First-principles data

| Compound | Space group | Case | Method | Lattice constant a [Å] | b lattice parameter [Å] | Cell parameter along the c axis [Å] | Volumetric mass density [g/cm³] | Average nearest-neighbor distance ⟨dNN⟩ [Å] | Shortest Al–neighbor distance in the first coordination shell [Å] |
|---|---|---|---|---|---|---|---|---|---|
| MgLuAlO4 | Imma, no. 74 | +2% axial strain in the [010] direction | r²SCAN | 5.962 | 6.400 | 8.529 | 5.925 | 1.987 | 1.919 |